Calculated properties

- Pd/Pd(100) (T = 350 K, F = 0.003 ML/s): PBE diffusion barrier on the terrace 0.730 eV, downward interlayer diffusion barrier 0.856 eV